compound; space group; functional; C44 [GPa]; ν_VRH; longitudinal sound velocity vl (polycrystalline) [km/s]; speed of sound (shear waves, polycrystal) [km/s]; θD from the mean sound velocity [K]
Ni4PtPd2Co; P4/mmm; SevenNet-l3i5 (machine-learned potential); 104.7; 0.348; 5.109; 2.469; 353.5
AlCuRu2; P4/mmm; PET-OMat-S (machine-learned potential); 140.8; 0.318; 5.829; 3.013; 425.1